crystal & space group & case & functional & remark & result \\
\hline
monoclinic hafnium dioxide & - & Y_Hf–Zr_Hf, charge +1, spin 1, about C1 symmetry, nucleus: Zr with 7 O at 2.00 to 2.27 Å, part of the defect, 3.65 Å from the atom with the most spin & HSE & the isotropic part lacks core polarization & ⁹¹Zr anisotropic hyperfine coupling constant b (A∥ = a + 2b) -0.08 MHz \\
inward diffusion of N at the Ru(10-10) surface & - & the most weakly bound atom of an adsorbed layer of 4.3 N atoms/nm² (3 per cell), with the others left on the surface, from its most stable site up to 2.15 Å deep to that 2.15 to 4.3 Å deep & r2SCAN+rVV10 + harmonic transition-state theory on rescaled rev-vdW-DF2 geometries and vibrations & not checked against measurements & log₁₀(k/s⁻¹) at 200 °C -11.6; log₁₀(k/s⁻¹) at 300 °C -7.4; log₁₀(k/s⁻¹) at 400 °C -4.4 \\
a W vacancy near the interface of amorphous HfO2 on monolayer WS2 & - & 3.1 Å into the monolayer WS2 from interface 2, at a site bonded to 6 S & HSE06+D3(BJ) & one site in one model; includes a wider rearrangement of the stack; the carrier is trapped on other atoms nearby; not converged with the cell's size; this method missed its lab check & defect effective U parameter centered on charge state +2 0.29 eV \\
unsupported (101) nanosheet comprising 8 cationic layers of orthorhombic Pca21-Hf0.5Zr0.5O2 & - & 1 × (F⁻ adsorbate on the positive side, substitutional F at an O site on the negative side) per 37 Å² cell, Hf and Zr occupying alternate planes, polar along c & HSE06 on r2SCAN+rVV10 geometries & not checked against measurements; the bare film is only metastable & energy change relative to the clean slab per surface charge pair added, with HF uptake and H2O release (negative if favourable) -3.822 eV; IE shift vs. bare film (from bulk Ev, avg. of both faces) 0.64 eV \\
diamond (carbon) & - & Cl_C center, total magnetization (μB): 2 for q = +1, 3 for q = 0 & HSE & the spin is unsure; the carrier changes its orbital on the way; such barriers missed their lab check, and real ones can be far lower & Marcus electron-capture barrier, q = +1 1.07 eV; Marcus activation energy for hole capture by the defect in charge state 0 1.16 eV \\
bare Ge(100), with buckled dimers (p(2×2)) & - & reaction SiH3(NiPr2) → SiH3* + NiPr2* (dissociative adsorption), 1.28 nm² cell & RPBE//r2SCAN+rVV10 & r2SCAN+rVV10 missed its lab check on barriers & Ea (relative to the adsorbed state) 1.22 eV; TS energy vs. separated reactants 1.45 eV; reverse activation energy 1.05 eV; overall kinetic barrier (largest cumulative energy climb between any state and a later one) 1.45 eV \\
amorphous Ga-Zn oxide (Ga:Zn = 1:2) & - & Ga atom (bonded to 4 O at 1.79 to 1.88 Å), defect-free, quenched sample 3 & r2SCAN with semicore states & such values missed their lab check; a learned potential made the glass; the sign means little, as η is near 1 & ⁷¹Ga QCC (C_Q) -15.4 MHz \\
quartz (silicon dioxide) & P3221, no. 154 & S_O–V_Si, charge -1, spin 1/2, about C1 symmetry, nucleus: O with 1 S at 1.63 Å and 1 Si at 1.65 Å, 1.63 Å from the atom with the most spin & PBEsol on HSE06 geometries & this charge is never the stable one & ¹⁷O hyperfine coupling (Axx + Ayy + Azz)/3 -2.00 MHz; anisotropic part b of the ¹⁷O hyperfine interaction (A∥ = a_iso + 2b) -13.7 MHz; ¹⁷O quadrupolar coupling constant CQ -9.40 MHz; ∫(ρ↑ − ρ↓) dV over the atom's Voronoi cell 0.079 electrons \\
amorphous In-Ga-Zn oxide (In:Ga:Zn = 2:3:1) & - & Ga atom (bonded to 4 O; 3.81 Å from the defect) at an O vacancy holding one H (charge +1; as H on metal; the missing O was bonded to 2 Ga and 1 Zn; nearest metals Ga at 1.7 Å, Zn at 2.2 Å, Ga at 2.2 Å, Zn at 2.8 Å and Ga at 3.2 Å) & r²SCAN & such values missed their lab check; a learned potential made the glass; includes a lasting rearrangement of the glass & ⁷¹Ga QCC (C_Q) 20.7 MHz; EFG asymmetry parameter η 0.19 \\
β-Si3N4(0001) bearing 6.0 NH2 groups and 6.0 NH groups per nm² & - & reaction Fe(CO)5 → Fe(CO)4* + CO (neutral ligand's displacement), surface supercell of 1.50 nm² & transition-state theory on HSE06-D3(BJ)//r2SCAN+rVV10 & not checked against measurements & log10 k (s⁻¹) for barrier crossing from the adsorbed state, 300 °C -0.7; log10 k (s⁻¹) for barrier crossing from the adsorbed state, 400 °C 1.4 \\
cubic nickel (Ni) & Fm-3m, no. 225 & free-standing 0.73 nm diameter [100] nanowire, longitudinal transport at 300 K, 14 atoms per period & RPBE on rescaled PBEsol geometries & not checked against measurements; a lower magnetic state may have been missed & ballistic conductance Gb 7.03 G₀; ballistic conductance per unit area 1.23 ×10¹⁵ S/m²; conductance per unit cross section relative to bulk in the ballistic limit 0.699; electrical conductivity normalized to the bulk value for the same constant relaxation time 0.735; percentage of ballistic conductance carried by majority-spin electrons 40 % \\
product complex for the gas-phase ligand-exchange reaction Zr(CH3)Cl3 + Al(CH3)3 → Zr(CH3)2Cl2 + Al(CH3)2Cl & - & singlet state & ωB97M-V//ωB97X-D3(BJ) & not checked against measurements & H(298 K) − ΣH(free reactants, 298 K) -62.6 kJ mol⁻¹ \\